Calculated properties

rhombohedral Hf$_{6}$Pt$_{7}$Ge$_{3}$As$_{4}$ in R3 by PBEsol => bulk modulus 143 GPa
cubic Ce$_{2}$Ac$_{2}$O$_{7}$ in Fd$\bar{3}$m by r2SCAN+rVV10 => D$_{calc}$ 7.67 g/cm^3, formation energy with respect to competing phases -14 meV/atom, cohesive energy E$_{c}$ 7.04 eV/atom
tetragonal Mg$_{11}$Zn$_{4}$InS$_{16}$ in I$\bar{4}$2m by r²SCAN => maximum on-site magnetic moment 0.21 μB, saturation magnetization 0.00 T, energy of the lowest non-ferromagnetic order relative to the ferromagnetic state -3 meV per magnetic atom
tetragonal Li$_{2}$HgSiO$_{4}$ in I$\bar{4}$2m by HSE06 => computed band gap 2.7 eV
monoclinic NiGeSb$_{2}$ in P2$_{1}$/c by r²SCAN => formation enthalpy -0.1 eV/atom
trigonal La$_{2}$TeS$_{2}$ in P$\bar{3}$m1 by r2SCAN+rVV10 => net magnetization 0.0 μB/atom
cubic CsRu$_{2}$O$_{6}$ in Fd$\bar{3}$m by r²SCAN => atomic volume 14 Å³ per atom
orthorhombic TiO(CO$_{3}$) in P2$_{1}$2$_{1}$2$_{1}$ by r²SCAN => net magnetization 0.0 μB/atom
Ti9N10 in P-4 by r²SCAN => net magnetization 0.0 μB/atom
cubic MgAuCd(210) in F$\bar{4}$3m by PBEsol => surface energy 0.8 J m⁻²
monoclinic ordered AgGaTe$_{0.5}$S$_{1.5}$ in C2 by r²SCAN => formation enthalpy -0.5 eV/atom
monoclinic Sr$_{3}$LaAs$_{2}$Te(100) in C2 by PET-MAD => non-dissociative NH$_{3}$ adsorption energy for structures optimised and evaluated with a machine-learning interatomic potential -0.99 eV
monoclinic CdFe$_{15}$TiGe$_{7}$O$_{32}$ in Cm by r2SCAN+U => atomic volume 11 Å³ per atom
monoclinic Mg$_{6}$TaSb$_{2}$N$_{9}$ in C2/m by r²SCAN => rigidity modulus 137 GPa, modulus of elasticity in tension 326 GPa
K4Ta2Se9 in P21/c by r²SCAN => atomic volume 33 Å³ per atom
orthorhombic Sr$_{2}$MgSb$_{2}$ in Cmc2$_{1}$ by r²SCAN => D$_{calc}$ 4.29 g/cm^3, cohesive energy E$_{c}$ 3.21 eV/atom